Simulation summary

crystal & case & functional & remark & NQCC C_Q for ¹⁷O [MHz] \\
\hline
low-density amorphous structure of InGaZnO$_4$ at 5.24 grams per cubic centimetre & O atom (bonded to 2 Ga and 1 Zn at 1.81 to 1.99 Å), non-defective cell, melt-quench realization 4 & r2SCAN with semicore states & such values missed their lab check; a learned potential made the glass & 5.01 \\